Computed values

- Sn2SiGe3 (11-20) surface in P3m1, H-passivated thin film, t = 8.4 Å: r2SCAN meta-GGA electron affinity (EA) 3.5 eV
- Si2CGe in Cm, (010) surface, 5.2 Å film: MACE-MPA-0 (machine-learned potential) γ_surf 1.1 J/m2
- antimony sulfoiodide (SbSI) in Pnma, V_Sb⁰ defect, supercell of 24 atoms: PBE+D3(BJ) mean radial displacement of the defect's first coordination shell (positive outward) 0.018 Å, maximum host-atom displacement 0.392 Å
- Li4Bi2NbSbO12 in Imm2: r2SCAN meta-GGA (remark: doubtful: it includes the strain energy of another functional's geometry) formation energy referenced to the Amm2 phases of Li2BiNbO6 and Li2BiSbO6 1.130 meV per atom
- hafnium silicate (HfSiO4) in Cmmm, (010) slab, 6.5 Å thick film: DFT (PBEsol) average nearest-neighbor distance ⟨dNN⟩ 1.836 Å, film thickness t from the outermost nuclear positions 5.884 Å, minimum nearest-neighbour distance 1.734 Å
- cadmium telluride (CdTe), Bi_Te defect, 1 in every 16 substituted: DFT (PBEsol) a-axis length 6.498 Å, average nearest-neighbor distance at the 4-coordinate dopant site 2.813 Å, relative variation of the volume per atom 0.281 %
- tantalum disulfide (TaS2), V_Ta⁰ defect in a sheet, supercell of 36 atoms: optB88-vdW average DOS within approximately ±0.4 eV of the Fermi level 0.392 states/eV per atom
- AlB5N6 in Cm, Se_N defect (site 2 of 6), 1 in every 18 substituted: optB88-vdW net μ_spin per cell 1 μ_B, maximum spin magnetic moment on a single atom 0.282 μ_B
- TaNbN in P3m1, C_N defect, 1 in every 9 substituted: SCAN average DOS within approximately ±0.4 eV of the Fermi level 0.404 states/eV per atom
- ordered Hg0.5Zn0.5Se (11-20) surface in P3m1, 4.1 Å thick film: DFT (PBEsol) ionization potential (IP) 5.8 eV
- Si12ON15 in Pm: HSEsol (remark: doubtful) maximum spin magnetic moment on a single atom 0.000 μ_B
- BiSb3S3Te3, neutral S vacancy (next to 2 Bi and 1 Sb) in a sheet, 20-atom cell, from the pure elements: WC E_form 1.6 eV
- In3Cu5O4 in P2: DFT (PBE) (remark: doubtful) average DOS within approximately ±0.4 eV of the Fermi level 0.185 states/eV per atom
- HfTi4N5 in R-3m, neutral N vacancy (site 1 of 3), 40-atom cell, from the pure elements: r2SCAN+SOC (remark: doubtful: it includes the strain energy of another functional's geometry) E_form 3.2 eV
- ordered AlP0.5As0.5 in Cm: r2SCAN meta-GGA static relative permittivity 10
- ordered Sn0.5Ge0.5S2 in P2/m: PBE+D3(BJ) a-axis length 5.769 Å, cell parameter along the b axis 3.541 Å, lattice constant c 6.154 Å, density ρ 4.221 g/cc, average nearest-neighbor distance ⟨dNN⟩ 2.463 Å, lattice parameter β (conventional cell) 90.18 °